First-principles data

[r²SCAN] trigonal InGa₂Al₃N₆ (indium gallium aluminum nitride) (#156): G_Hill = 105.8 GPa, Young's modulus E in the Hill approximation = 268.0 GPa, stiffness matrix element C11 = 343.8 GPa, stiffness matrix element C12 = 124.4 GPa, stiffness matrix element C13 = 99.40 GPa
[PET-OMAD-S (machine-learned potential)] rhombohedral Nb-V-Ru-Pb compound NbVRu₃Pb₂ (#160): G_Hill = 58.47 GPa, Young's modulus E in the Hill approximation = 158.5 GPa, stiffness matrix element C11 = 255.6 GPa, stiffness matrix element C12 = 156.4 GPa, stiffness matrix element C13 = 139.1 GPa, stiffness matrix element C33 = 266.6 GPa